Simulation summary

Crystal	Space group	Method	Result
monoclinic AgO	-	the study of doping limits (r²SCAN, against HSE06's band edges)	EF − EV at the p-type doping limit -0.21 eV
Ca7TiN6	No. 72	the study of doping limits (r²SCAN, against HSE06's band edges)	EF − EV at the p-type doping limit 0.70 eV
ordered In0.5Al0.5Se	No. 15	the study of doping limits (r²SCAN, against HSE06's band edges)	EF − EV at the p-type doping limit 0.49 eV; n-type doping limit below the conduction band minimum 0.88 eV; lower of the two doping limits, each measured into the gap from its band edge 0.49 eV
LaNb3O9	C2/m	the study of doping limits (r²SCAN, against HSE06's band edges)	EF − EV at the p-type doping limit 2.45 eV
famatinite-type Ga0.75Al0.25As	-	the study of doping limits (r²SCAN, against HSE06's band edges)	EF − EV at the p-type doping limit -0.60 eV; n-type doping limit below the conduction band minimum -0.20 eV
KYS2	R-3m	the study of doping limits (r²SCAN+rVV10, against HSE06's band edges)	EF − EV at the p-type doping limit 0.25 eV; n-type doping limit below the conduction band minimum -0.75 eV
SnS2	No. 166	the study of doping limits (r²SCAN+rVV10, against HSE06's band edges)	EF − EV at the p-type doping limit 1.22 eV
SrCa(O2)2	C2	the study of doping limits (r²SCAN, against HSE06's band edges)	EF − EV at the p-type doping limit -0.41 eV